Computed values

Sn3Si5Ge8 (space group Cm), Cm order with 54% unlike pairs by DFT-PBE => ΔH_f 0.06 eV/atom
BiSb3S2Te4 (space group No. 160), (001) plane strained biaxially by +1.2% by PBE+D3(BJ) => a 4.230 angstrom, lattice constant c 56.86 angstrom, crystal density 6.494 g/cc, mean nearest-neighbor separation 2.929 angstrom, minimum first-shell distance around S 2.737 angstrom, longest S–neighbour distance in the first coordination sphere 2.786 angstrom
GaInO3 (space group R3c) by DFT-PBE => m_e* 0.17 m_0
MgPb2S2Se (space group No. 156) by DFT-PBEsol => m_e* 0.51 m_0